First-principles data

When AuPt2Sc3 [P4/mmm, no. 123] is calculated with r2SCAN meta-GGA, the average Bader volume per Sc atom is 10.4 Å3, the average Bader volume per Pt atom is 25.9 Å3 and the average Bader volume per Au atom is 26.7 Å3.
We ran r2SCAN+rVV10 on SnTl2MnPo4 [I-42m, no. 121] and found that its average Bader volume per Mn atom is 17.6 Å3, its average Bader volume per Tl atom is 30.1 Å3, its average Bader volume per Sn atom is 26.0 Å3 and its average Bader volume per Po atom is 41.6 Å3.
We ran r2SCAN meta-GGA on Au4Lu [I4/m, no. 87] and found that its average Bader volume per Lu atom is 12.9 Å3 and its average Bader volume per Au atom is 19.9 Å3.
When Hf2Ce2O5S2 [I4/mmm, no. 139] is calculated with r2SCAN meta-GGA, the average Bader volume per Ce atom is 17.7 Å3, the average Bader volume per Hf atom is 10.9 Å3, the average Bader volume per O atom is 16.1 Å3 and the average Bader volume per S atom is 25.1 Å3.
We ran r2SCAN meta-GGA on Ca8Pd2Pt [Cm] and found that its average Bader volume per Ca atom is 21.0 Å3, its average Bader volume per Pd atom is 57.6 Å3 and its average Bader volume per Pt atom is 55.8 Å3.
We ran r2SCAN+rVV10 on C7H8CuIN2O2 [P-1, no. 2] and found that its average Bader volume per N atom is 14.7 Å3, its average Bader volume per H atom is 5.5 Å3, its average Bader volume per Cu atom is 14.3 Å3, its average Bader volume per C atom is 8.8 Å3, its average Bader volume per O atom is 15.0 Å3 and its average Bader volume per I atom is 41.7 Å3.
We ran r2SCAN meta-GGA on In3LaSr2 [Cmmm, no. 65] and found that its average Bader volume per Sr atom is 21.6 Å3, its average Bader volume per La atom is 27.2 Å3 and its average Bader volume per In atom is 41.6 Å3.
When CoYCsSe3 [Cmcm, no. 63] is calculated with r2SCAN+rVV10, the average Bader volume per Cs atom is 37.3 Å3, the average Bader volume per Y atom is 14.8 Å3, the average Bader volume per Co atom is 14.0 Å3 and the average Bader volume per Se atom is 36.4 Å3.
We ran r2SCAN+rVV10 on WMo3Se4S4 [P3m1] and found that its average Bader volume per W atom is 13.9 Å3, its average Bader volume per Mo atom is 13.0 Å3, its average Bader volume per Se atom is 23.2 Å3 and its average Bader volume per S atom is 21.6 Å3.
When MnTiC [P-62m, no. 189] is calculated with r2SCAN meta-GGA, the average Bader volume per Ti atom is 8.1 Å3, the average Bader volume per Mn atom is 10.2 Å3 and the average Bader volume per C atom is 10.4 Å3.
We ran r2SCAN meta-GGA on CdPbOCl2 [P2_1/c, no. 14] and found that its average Bader volume per Pb atom is 25.5 Å3, its average Bader volume per Cd atom is 17.0 Å3, its average Bader volume per O atom is 13.7 Å3 and its average Bader volume per Cl atom is 29.3 Å3.
When InCuRhMg [F-43m, no. 216] is calculated with r2SCAN meta-GGA, the average Bader volume per Mg atom is 5.5 Å3, the average Bader volume per Rh atom is 23.1 Å3, the average Bader volume per Cu atom is 16.2 Å3 and the average Bader volume per In atom is 17.9 Å3.
We ran r2SCAN meta-GGA on HfTaSn [I4/mmm] and found that its average Bader volume per Hf atom is 16.6 Å3, its average Bader volume per Ta atom is 18.6 Å3 and its average Bader volume per Sn atom is 27.1 Å3.
When CuRhSr3 [P2_1/m, no. 11] is calculated with r2SCAN meta-GGA, the average Bader volume per Sr atom is 25.6 Å3, the average Bader volume per Rh atom is 43.4 Å3 and the average Bader volume per Cu atom is 38.9 Å3.
When BiSn5Mg6 [Immm, no. 71] is calculated with r2SCAN meta-GGA, the average Bader volume per Mg atom is 8.1 Å3, the average Bader volume per Sn atom is 39.4 Å3 and the average Bader volume per Bi atom is 42.6 Å3.
We ran r2SCAN meta-GGA on CsPb(BF4)3 [Cm] and found that its average Bader volume per Cs atom is 39.8 Å3, its average Bader volume per Pb atom is 19.8 Å3, its average Bader volume per B atom is 1.0 Å3 and its average Bader volume per F atom is 15.5 Å3.
When VCr2Ru5 [Fmm2] is calculated with r2SCAN meta-GGA, the average Bader volume per V atom is 9.4 Å3, the average Bader volume per Cr atom is 10.0 Å3 and the average Bader volume per Ru atom is 15.4 Å3.
When Fe2YGeSi [I4mm, no. 107] is calculated with r2SCAN meta-GGA, the average Bader volume per Y atom is 14.8 Å3, the average Bader volume per Fe atom is 13.6 Å3, the average Bader volume per Ge atom is 20.5 Å3 and the average Bader volume per Si atom is 18.2 Å3.
When Sn3Sb2Te [Fddd, no. 70] is calculated with r2SCAN+rVV10, the average Bader volume per Sn atom is 25.4 Å3, the average Bader volume per Sb atom is 32.0 Å3 and the average Bader volume per Te atom is 34.9 Å3.
We ran r2SCAN+rVV10 on C15H17NO4 [P-1, no. 2] and found that its average Bader volume per C atom is 9.8 Å3, its average Bader volume per H atom is 5.0 Å3, its average Bader volume per O atom is 15.9 Å3 and its average Bader volume per N atom is 13.1 Å3.
When Fe5Ti4Hf [P4/mmm, no. 123] is calculated with r2SCAN meta-GGA, the average Bader volume per Hf atom is 12.9 Å3, the average Bader volume per Ti atom is 9.5 Å3 and the average Bader volume per Fe atom is 16.2 Å3.
We ran r2SCAN meta-GGA on AgCu2Sc3 [P4/mmm, no. 123] and found that its average Bader volume per Sc atom is 11.8 Å3, its average Bader volume per Cu atom is 22.8 Å3 and its average Bader volume per Ag atom is 26.5 Å3.
We ran r2SCAN meta-GGA on BaAu2Zn3 [C2/m] and found that its average Bader volume per Ba atom is 28.2 Å3, its average Bader volume per Au atom is 27.9 Å3 and its average Bader volume per Zn atom is 15.5 Å3.
When Sn4Pt3IrBa2 [P-4m2, no. 115] is calculated with r2SCAN meta-GGA, the average Bader volume per Ba atom is 25.1 Å3, the average Bader volume per Ir atom is 25.5 Å3, the average Bader volume per Pt atom is 26.8 Å3 and the average Bader volume per Sn atom is 20.9 Å3.
We ran r2SCAN+rVV10 on In2CsBr4 [C2, no. 5] and found that its average Bader volume per Cs atom is 38.1 Å3, its average Bader volume per In atom is 28.2 Å3 and its average Bader volume per Br atom is 39.2 Å3.
We ran r2SCAN meta-GGA on calcium heptafluorotantalate [P2_1/m, no. 11] and found that its average Bader volume per Ca atom is 11.8 Å3, its average Bader volume per Ta atom is 8.5 Å3 and its average Bader volume per F atom is 12.6 Å3.
When YLa3P4 [Cmmm, no. 65] is calculated with r2SCAN+rVV10, the average Bader volume per La atom is 21.9 Å3, the average Bader volume per Y atom is 16.0 Å3 and the average Bader volume per P atom is 32.4 Å3.
We ran r2SCAN+rVV10 on C18H17Cl2NO5 [P1] and found that its average Bader volume per C atom is 9.6 Å3, its average Bader volume per H atom is 6.2 Å3, its average Bader volume per O atom is 15.6 Å3, its average Bader volume per N atom is 7.3 Å3 and its average Bader volume per Cl atom is 30.0 Å3.
When Mg3Ba [Fm-3m, no. 225] is calculated with r2SCAN meta-GGA, the average Bader volume per Ba atom is 31.7 Å3 and the average Bader volume per Mg atom is 30.1 Å3.
When AgGa14Al [P4/mmm] is calculated with r2SCAN meta-GGA, the average Bader volume per Ag atom is 18.6 Å3, the average Bader volume per Ga atom is 17.7 Å3 and the average Bader volume per Al atom is 14.3 Å3.
When Zn7Au3Ag2 [P2/m, no. 10] is calculated with r2SCAN meta-GGA, the average Bader volume per Ag atom is 17.6 Å3, the average Bader volume per Au atom is 20.6 Å3 and the average Bader volume per Zn atom is 13.8 Å3.
When C15 Fe2Ti is calculated with r2SCAN meta-GGA, the average Bader volume per Ti atom is 10.9 Å3 and the average Bader volume per Fe atom is 14.4 Å3.